Calculated properties

| Formula | Symmetry | System | Method | Remark | Result |
|---|---|---|---|---|---|
| NiAl | Pm-3m | under a constant hydrostatic pressure of 4 GPa, in tension along [111], other stresses relaxed, stress and strain counted from the hydrostatic state | GGA-PBEsol | past the first instability in r2SCAN | tensile stress (true) at 15% extension 24.2 GPa; tensile stress (true) at 17.5% extension 25.0 GPa; tensile stress (true) at 20% extension 25.6 GPa; tensile stress (true) at 22.5% extension 25.9 GPa; tensile stress (true) at 25% extension 26.0 GPa; tensile stress (true) at 27.5% extension 25.8 GPa |
| Pd-doped Cu Σ5 (310)[001] symmetric tilt grain boundary (fcc) | - | one solute atom per 0.81 nm² | GGA-PBEsol | only its sign in r2SCAN was checked against measurements | ΔW_sep per solute atom (Rice-Wang), as-cleaved solute site, negative for embrittlement 0.44 eV |
| (-211) twin plane in monoclinic HfO2 | - | - | GGA-PBEsol | not checked against measurements | work of separation of the interface 1.48 J/m2 |
| amorphous indium-zinc oxide (1:3 In:Zn) | - | O atom (bonded to 2 In and 2 Zn; 2.97 Å from the defect) at an O vacancy holding one H (charge +1; as H on metal; the missing O was bonded to 2 In and 2 Zn; nearest metals In at 2.1 Å, Zn at 2.2 Å, In at 2.5 Å, Zn at 2.7 Å and Zn at 2.7 Å) | r²SCAN | such values missed their lab check; a learned potential made the glass | C_Q(¹⁷O) 1.92 MHz; asymmetry η_Q of the quadrupole coupling tensor 0.84 |
| amorphous gallium-zinc oxide (1:5 Ga:Zn) | - | O atom (bonded to 1 Ga and 3 Zn at 1.87 to 2.03 Å), defect-free, quenched sample 1 | LAK on r2SCAN geometries | such values missed their lab check; a learned potential made the glass; the sign means little, as η is near 1 | C_Q(¹⁷O) -2.43 MHz |
| perovskite-type SmAlO3 | - | stress-free, space group Pnma, pseudocubic axes a ≤ b ≤ c | LDA | this method missed its lab check | lattice parameter along the a axis 3.696 Å; b-axis length 3.703 Å; cell length c 3.703 Å; formula unit volume V_fu 50.67 Å3 |
| the reaction CHC* → C2* + H* on Al-terminated γ-TiAl(110) | - | - | optB88-vdW//rev-vdW-DF2 | not checked against measurements | energy change of the surface reaction, each species adsorbed on its own 0.14 eV |
| cubic silver | Fm-3m | isolated 1.42 nm thick (111) slab, 6 atomic layers | PBEsol + non-self-consistent spin-orbit coupling on rescaled r2SCAN geometries | - | electronic density of states at the Fermi energy, N(E_F) 0.280 states/(eV atom) |
| Al(CH3)Br2 adsorbed on Al/Sc-terminated Al3Sc(111) | - | - | rev-vdW-DF2 | this method missed its lab check on binding energies; some starts fell apart, so it may be short-lived | ΔG_ads (harmonic approximation, 200 °C, 10 Pa) -0.61 eV; ΔG_ads (harmonic approximation, 300 °C, 10 Pa) -0.36 eV; ΔG_ads (harmonic approximation, 400 °C, 10 Pa) -0.10 eV |
| hydroxylated (0001) surface of α-Al2O3 with a bridging OH density of 15.3 nm⁻² | - | C atom (in C2H6Si; bonded to 3 H and Si; one of 2 alike) of the adsorbed product of the step O-H* + O-SiMe2(NMe2)* → (O)2SiMe2* + HNMe2 (earlier: SiMe2(NMe2)2 binds at O-H and loses NMe2 as HNMe2), coverage 0.73 per nm² | r2SCAN on r2SCAN+rVV10 geometries | the product may have lower forms | ground-state Bader charge of C -0.68 e; Bader charge on C in the core-hole state, including the charge of the hole -1.38 e; core-hole-induced increase in the adsorbate's Bader electron count (overestimates CT) 0.12; initial-state ΔBE(C 1s) range across like atoms (max − min) 0.08 eV |
| zinc-blende GeSi | - | iron substitutional on silicon | DD-RSH-CAM | a further charge may be stable; a charge may not be stable; this method missed its lab check | q_min (lowest stable charge state) -2 e |
| single Si atom adsorbed on a suspended h-BN monolayer | - | - | rev-vdW-DF2 | not checked against measurements | formation energy when neutral (from diamond-structure Si) 3.88 eV |
| gaseous SiCpCl2 | - | name: dichloro(cyclopentadienyl)silicon | binary-encounter-Bethe (BEB) theory on Hartree-Fock orbitals with an ωB97M-V threshold | not checked against measurements | maximum total EI cross section 19.5 Å²; electron impact energy at maximum σ_ion 71 eV |
| non-crystalline In–Ga–Zn oxide with [In]:[Ga]:[Zn] = 1:3:2 | - | O atom (bonded to 3 Ga; 2.84 Å from the defect) at an O vacancy holding two H (charge 0; as two H on metals; the missing O was bonded to 2 Ga and 1 Zn; nearest metals Ga at 1.9 Å, Ga at 2.0 Å, Zn at 2.2 Å, Ga at 3.1 Å and Ga at 3.2 Å) | LAK on r2SCAN geometries | such values missed their lab check; a learned potential made the glass | C_Q(¹⁷O) 5.78 MHz |
| cubic rocksalt (B1) AlN with magnesium and tantalum substituting 25% and 12.5% of the cations, respectively | - | stress-free, one quasi-random Al30Mg12Ta6N48 cell | r2SCAN+rVV10 | this method missed its lab check | energy difference from the wurtzite phase, E − E_wurtzite 97.7 meV per formula unit |
| the aqueous cleavage of the Si-N bond of Si(NH2)3-NHSiH3 (a cluster model of silicon nitride) by HF2⁻ with NH4⁺ | - | 3 further explicit waters, etchant at 1 mol/L, its parts already together, associative path | r2SCAN-D4/SMD//B3LYP-D4 | this method missed its lab check; in ωB97M-V/SMD it lies below a neighboring minimum, so is no barrier from that side | ΔG‡(TS2, H transfer) measured from the separated reactants at 25 °C -25.0 kJ/mol; Gibbs free energy change at 25 °C on going from the separated reactants to transition state 4 (breaking of the Si-N bond) -2.4 kJ/mol |
| Si22C22O33H66 supercell representing low-k OSG (SiCOH) with one terminal methyl per Si | - | one Ne atom, at one cell's bottleneck, centred 1.56 Å from the nearest atom of the undisturbed glass, closest contact Ne to H 2.48 Å | r2SCAN+rVV10 | not checked against measurements; the glass is a bond-switching model | E_TS − E_gas for permeation (TS: highest point of the easiest path through the glass, gas: free-gas reference state) 0.02 eV; diffusion barrier (highest point on the lowest-barrier path through the glass, relative to the lowest-energy site) 0.14 eV; change in the permeation barrier due to zero-point motion 0.01 eV |
| [MoF2(OH)2(H2O)2] dissolved in water | - | distorted octahedral, triplet | B3LYP-D4/C-PCM with no outer waters | - | harmonic wavenumber of the highest-frequency mode 3822 cm-1 |
| Pt(111)/a-ZrO2/Pt(111) | - | Zr atom (bonded to 6 O at 2.06 to 2.14 Å; 5.0 Å into the amorphous ZrO2 from the electrode's outer plane) in a stack | LAK ΔSCF on r2SCAN geometries | atoms' shifts narrowly missed their lab check; one small model of the interface; the shift's zero is unsure by a few tenths of an eV | ΔE_B(Zr 3d) relative to the a-ZrO2 average taken 3–5.5 Å from the metal electrode -0.25 eV |
| perovskite SrTiO3 with 1 Y and 1 Ta both substituting for Ti per 4 formula units | - | lowest arrangement found, stress-free, space group P1, pseudocubic axes a ≤ b ≤ c | PBEsol on r2SCAN+rVV10 geometries | not checked against measurements | mean Born effective charge Z*_aa of Sr 2.58 e; bb component of the Born effective charge tensor averaged over Sr sites 2.51 e; ⟨Z*_cc⟩ of Sr 2.54 e; mean Born effective charge Z*_aa of Ti 5.80 e; bb component of the Born effective charge tensor averaged over Ti sites 5.75 e; ⟨Z*_cc⟩ of Ti 5.75 e |
| trigonal Pd2Al3 | P-3m1 | aluminum monovacancy, site of multiplicity 2 and symmetry 3m. | RPBE + dilute-defect thermodynamics | the same calculation in r2SCAN missed its lab check on diffusion in compounds | effective defect formation energy E_f,eff from the local Arrhenius slope of concentration at 300 °C, stoichiometric compound 2.06 eV; apparent activation energy of defect formation at 300 °C for a 0.2 at.% Al excess 2.26 eV; apparent activation energy of defect formation at 300 °C for a 0.2 at.% Pd excess 1.73 eV |
| 4H-silicon carbide | P63mc | beryllium substitutional on carbon, on the quasi-cubic site of C, net spin 0 μB at charge +4 and 1 μB at charge +3 | r²SCAN | it has rearranged away from the named sites; an unsure charge correction; such values missed their lab check | Franck–Condon shift d_FC in charge state +4, from the geometry of charge state +3 0.51 eV; electron–phonon coupling strength (Huang–Rhys factor) in charge state +4, from the geometry of charge state +3 11; effective phonon frequency ħΩ for charge state +4 in the +4/+3 configuration coordinate diagram 42 meV; Franck–Condon shift d_FC in charge state +3, from the geometry of charge state +4 0.48 eV; electron–phonon coupling strength (Huang–Rhys factor) in charge state +3, from the geometry of charge state +4 10; effective phonon frequency ħΩ for charge state +3 in the +4/+3 configuration coordinate diagram 42 meV |
| the gas-phase silylation TiCpCl3 + Si2H6 → Ti(SiH3)CpCl2 + SiH3Cl | - | - | ωB97M-V//ωB97X-D3(BJ) | not checked against measurements | ΔH‡(298 K) relative to separated reactants on the singlet surface 190.2 kJ/mol |
| amorphous Ga2O3 | - | Ga atom (bonded to 4 O at 1.78 to 1.95 Å), defect-free, quenched sample 2 | LAK on r2SCAN geometries | such values missed their lab check; a learned potential made the glass | ⁷¹Ga quadrupolar coupling constant C_Q 24.4 MHz |